- amorphous InGaZnO_x (In/Ga/Zn molar ratio 3/1/1), In atom (neighbours O at 2.07, 2.08, 2.12, 2.13 and 2.27 Å; nearest metal In at 3.21 Å), no defects, quench #2: HSE06 ΔSCF on r²SCAN geometries (remark: not checked against measurements; a learned potential made the glass) In 3d core-level binding energy shift relative to the In average in the defect-free film -0.15 eV
- low-density non-crystalline InGaZnO4 (mass density 4.75 g/cm³), O atom (neighbours Zn at 1.86 Å (which has 4 O), In at 2.11 Å (5 O), In at 2.17 Å (3 O); 2.92 Å from the defect) at an O vacancy holding one H (charge -1; as H on metal; the missing O was bonded to 2 In, 1 Ga and 1 Zn; nearest metals Zn at 2.1 Å, Ga at 2.2 Å, In at 2.6 Å, Ga at 3.2 Å and In at 3.2 Å): LAK on r²SCAN geometries (remark: such values missed their lab check; a learned potential made the glass; it may ionize in a larger cell; metals trap two of the electrons, and in HSE06 such forms are almost never as stable as charge +1; includes a lasting rearrangement of the glass) ¹⁷O QCC (C_Q) 4.07 MHz, η (EFG) 0.02
- reaction Ru(C2H5)Cp(CO)2* → Ru(C2H5)Cp(CO)* + CO* on Ru(10-11): harmonic transition-state theory on r²SCAN+rVV10//rev-vdW-DF2 (remark: the same calculation in rev-vdW-DF2 missed its lab check on barriers; a bond is so stretched that an adsorbate may be little more than its pieces; the saddle is mainly another motion than the bond's breaking) log10 of the reverse reaction rate per site in s⁻¹ at unit coverages and 300 °C -4.9
- In/Ta co-substituted HfO2 (monoclinic, P21/c) with cation fractions of 6.25% and 6.25%, respectively, fully relaxed, single Hf28In2Ta2O64 SQS: LDA (remark: not checked against measurements) ⟨ε∞⟩ 5.04
- adsorbed BHF2 on Mo(111): rev-vdW-DF2 (remark: this method missed its lab check on binding energies) G_ads (harmonic), 10 Pa, 200 °C 0.03 eV, G_ads (harmonic), 10 Pa, 300 °C 0.28 eV, G_ads (harmonic), 10 Pa, 400 °C 0.53 eV
- elementary step *(CH3)3CNH → *(CH3)3CN + *H on tetragonal-phase MoSi2(110) with mixed Mo/Si termination: RPBE//rev-vdW-DF2 energy barrier for the surface reaction from the adsorbed initial state 0.83 eV
- zircon-type hafnium(IV) silicate, interstitial C atom: HSE06 (remark: a lower state may be missing; this method missed its lab check) maximum stable charge state 4 e, lowest charge state that is stable -2 e
- amorphous SiO2 surface with an OH density of 4.1 nm⁻², reaction [C2H3O2]* + Ru(C6H6)(chd) → [C2H3O2]Ru(C6H6)* + chd (Ru(C6H6)(chd) = (benzene)(1,3-cyclohexadiene)ruthenium) at a full inhibitor layer of acetic acid (bound by AcOH + OH* → C2H3O2* + H2O; 3.4 per nm²), A = 1.45 nm² per cell: HSE06-D3(BJ)//r²SCAN+rVV10 (remark: not checked against measurements; one patch of a glass that a learned potential made; the slab has a lower form) reaction energy from the separated reactants to the separated products 2.83 eV
- bare bixbyite In2O3(111), reaction In* + 2 Zn(CH3)2(g) → [2 Zn in In's place, with 1 CH3 adsorbed]* + In(CH3)3(g) at a top In atom (originally bonded to 5 O), 1.78 nm² cell: RPBE//r²SCAN+rVV10 (remark: not checked against measurements; a state may be metastable) energy change of the conversion reaction 0.18 eV
- CsCl-structure NiAl(100) (Al-terminated) with one Ti_ads per cell, surface unit cell of area 131 Å²: r²SCAN (remark: not checked against measurements) fraction of reflected electrons with conserved in-plane wavevector 0.64, electron band-switching probability on reflection 0.05
- an O vacancy near the interface of HfO2/SiO2 on Si(001), 1.1 Å into the amorphous HfO2 from interface 2, the first interface of SiO2 with HfO2, total charge +1, reaction: H in the O vacancy → the vacancy + H on a nearby anion: HSE06 + transition-state theory with a kT/h prefactor (remark: one path at one site in one model; not checked against measurements) log10(k_forward [s⁻¹]), ZPE included, at 125 °C -26.3, log10(k_forward [s⁻¹]), ZPE included, at 400 °C -10.1
- substitutional Al on the Hf site with a paired O vacancy at the 180° domain boundary on the (010) plane in polar Pca2₁ Hf0.5Zr0.5O2, wall retaining the tetragonal pattern and polar-layer alignment, layer-by-layer cation order along [001], q = +1, defect at reduced coordinates (0, 0, 0) and (0.25, -0.25, 0.25) of the nonpolar parent structure, 3-fold oxygen site, 53 Å² of wall per defect: PBEsol on r²SCAN+rVV10 geometries (remark: not checked against measurements; the defect partly reverses its neighbours; the wall slides freely from some places; uncorrected for its images' field, which can attract the wall) defect–domain-wall binding energy (positive = attractive) 0.284 eV
- initially bare Cu(110), after adsorbing 5.6 I per nm², 0.72 nm² cell: rev-vdW-DF2//r²SCAN+rVV10 (remark: r2SCAN+rVV10 missed its lab check on level shifts) Φ 4.53 eV, modification-induced work function change, ΔΦ -0.19 eV
- Si(100)-2×1 saturated with one OH and one H per dimer (OH groups aligned on one side of the row), band of the antisymmetric C-H stretch of CH3 bonded to C (6 modes per cell) at the reacting site after the step O-H* + Hf(NEtMe)4 → O-Hf(NEtMe)3* + HNEtMe, in-plane cell area of 1.2 nm²: PBEsol (remark: not checked against measurements; the product may have lower forms) infrared intensity per cell for polarization perpendicular to the surface 26 km/mol
- gas-phase dissociation AlF3(NHMe2) → AlF2(NHMe2) + F: ωB97M-V//ωB97X-D3(BJ) (remark: not checked against measurements) bond cleavage energy at 0 K 7.26 eV
- a free-standing (110) film of 8 cation layers cut from monoclinic (P21/c) HfO2, with 3 × (O replaced by NH) on each face per 38 Å² cell: r²SCAN+rVV10 (remark: not checked against measurements) relative change in interlayer spacing from the bulk value for cation layers 1 and 2 (layer 1 at the surface, mean of the two faces) -8.9 %, relative change in interlayer spacing from the bulk value for cation layers 2 and 3 (layer 1 at the surface, mean of the two faces) 1.4 %, relative change in interlayer spacing from the bulk value for cation layers 3 and 4 (layer 1 at the surface, mean of the two faces) -0.8 %, relative change in interlayer spacing from the bulk value for cation layers 4 and 5 (layer 1 at the surface, mean of the two faces) 0.6 %
- surface reaction Ti(NH)F3_ads → Ti(NH)F2_ads + F_ads on TiN(100), N/Ti termination: RPBE//rev-vdW-DF2 energy barrier for the surface reaction from the adsorbed initial state 1.34 eV
- splitting of a free PtBr2 molecule into neutral PtBr and Br fragments: B2GP-PLYP-D3(BJ)//ωB97X-D3(BJ) (remark: not checked against measurements) bond cleavage energy at 0 K 3.06 eV
- Rh substituted at the Ta position in non-crystalline Ta39Al14N47, sample mean, one value per site: r²SCAN (remark: a learned potential made the glass) net Bader charge of Rh -0.18 e, Bader volume of Rh 18.1 Å^3, magnetic moment of Rh 0.0 Bohr magnetons, dNN of Rh 2.06 Å
- ligand-transfer intermediate in the gas-phase reaction MoO2Br2 + AlH(CH3)2 → MoH(O)2Br + Al(CH3)2Br, singlet, both breaking and forming bonds present: r²SCAN-D4//ωB97X-D3(BJ) (remark: not checked against measurements) H(298 K) − ΣH(free reactants, 298 K) -96.1 kJ mol⁻¹
- clean Si(001)-2×1 at an in-plane strain of +1.5%, reaction Ga (adatom) + Si (top layer) → Ga (top layer) + Si (adatom) (an adatom's exchange into the top layer), A = 2.44 nm² per surface cell: RPBE//r²SCAN+rVV10 (remark: not checked against measurements; a bare dimer is flat rather than buckled in some state; its electronic state is in doubt; on this stretched face a flat dimer may be lower) forward activation energy 1.45 eV, reverse activation barrier Ea(rev) 0.90 eV, overall kinetic barrier (largest cumulative energy climb between any state and a later one) 1.47 eV
- hafnium disilicide in Cmcm, interstitial N atom: PBEsol + defect scattering theory (remark: not checked against measurements) direction-averaged residual resistivity per atomic percent in the dilute limit 37.5 μΩ cm per at.%
- amorphous In-Ga-Zn oxide (In:Ga:Zn = 2:2:1), O atom (bonded to 3 In; 2.81 Å from the defect) at interstitial H (charge -1; as a hydroxyl; nearest metals Ga at 2.7 Å, Zn at 2.7 Å, In at 2.9 Å, In at 2.9 Å and In at 3.1 Å): LAK on r²SCAN geometries (remark: such values missed their lab check; a learned potential made the glass; metals trap two of the electrons, and in HSE06 such forms are almost never as stable as charge +1) ¹⁷O QCC (C_Q) 4.99 MHz
- H-covered pseudomorphic Si0.5Ge0.5(001)-2×1 with the in-plane lattice of Si, film strain −2.0%, reaction H* + H* → H2(g) (recombinative desorption) at neighbouring atoms of two dimers in one row (Si-H and Ge-H), A = 2.36 nm² per surface cell: HSE06-D3(BJ)//r²SCAN+rVV10 (remark: r2SCAN+rVV10 missed its lab check on barriers; one random arrangement of the alloy) forward activation energy 2.01 eV, reverse reaction barrier relative to the adsorbed product state 0.00 eV, overall energy barrier including desorption (largest rise from any state to a later one) 2.11 eV
- isolated neutral Cr–Mn atom pair, energies in the center-of-mass system, collision at zero impact parameter, lowest state found: scalar-relativistic PBE0 (remark: not checked against measurements) minimum approach distance at an energy of 1 eV 1.865 Å, minimum approach distance at an energy of 3 eV 1.579 Å, minimum approach distance at an energy of 10 eV 1.278 Å, minimum approach distance at an energy of 30 eV 1.093 Å, minimum approach distance at an energy of 100 eV 0.877 Å, minimum approach distance at an energy of 300 eV 0.688 Å
- alpha-Al2O3 in R-3c, N on O's site next to Si on Al's site, charge 0, atom: N with 1 Si at 1.72 Å and 3 Al at 1.86 to 1.96 Å, part of the defect: r²SCAN ΔSCF (remark: such values missed their lab check) N 1s core-level shift with respect to N_O in the -1 charge state 1.24 eV, initial-state contribution to the N 1s core-level shift relative to substitutional N on the O site in charge state -1 1.26 eV, final-state contribution to the N 1s core-level shift relative to N on the O site in charge state -1 -0.02 eV
- the gas-phase dissociation SiOF → SiO + F: B2GP-PLYP-D3(BJ)//ωB97X-D3(BJ) (remark: not checked against measurements) bond cleavage energy at 0 K 3.58 eV
- lone copper atom on a free-standing one-layer 1H-WS2 membrane with a small pore of two neighbouring missing S columns: HSE06+rVV10 on r²SCAN+rVV10 geometries (remark: the same calculation in r2SCAN+rVV10 missed its lab check; a lower state that displaces an atom of the sheet isn't counted) adsorption energy at the most stable site, relative to the isolated atom (positive = bound) 3.17 eV, energy relative to an adatom on the pristine sheet at its deepest site -2.21 eV
- bare (001) surface of C54-TiSi2, Cl atom (bonded to Ti of the surface) of reacted SiCl4 (split into Cl3Si (on Si and Ti) and Cl (on Ti)), surface coverage 0.64 nm⁻²: PBEsol ΔSCF on r²SCAN+rVV10 geometries (remark: its lab check passed, but had no case like this; the thin slab distorts; the surface is metastable, as it has a lower form; other products may be lower) EB(Cl 2p3/2) (EF = 0, calibrated to one experimental line) 198.13 eV
- amorphous InGaZnO_x (In/Ga/Zn molar ratio 4/2/3), O atom (bonded to 1 In and 2 Zn; 3.51 Å from the defect) at an O vacancy (charge 0; the missing O was bonded to 2 In and 2 Zn; nearest metals In at 2.1 Å, Zn at 2.1 Å, Zn at 2.6 Å, In at 3.2 Å and In at 3.5 Å): r²SCAN (remark: not checked against measurements; a learned potential made the glass; it may ionize in a larger cell; includes a lasting rearrangement of the glass; with the core hole its sign may differ) ΔEB(O 1s, initial state) with respect to the pristine-film O average -0.48 eV, initial-state O 1s core-level binding energy shift relative to the same atom in the defect-free structure -0.03 eV
- gaseous Mo(O)H, name: hydridooxomolybdenum: r²SCAN-D4//ωB97X-D3(BJ) (remark: the doublet is spin-contaminated, so the true gap may differ much) electronic energy of the doublet relative to the quartet 0.44 eV
- reaction Ir(EtCp)* + O* → Ir* + cyclo[C(CH2CH3)(O)CHCHCHCH]* on Ir(211): RPBE//rev-vdW-DF2 (remark: this method puts whole depositions too far uphill) ΔrE for separately adsorbed species 0.89 eV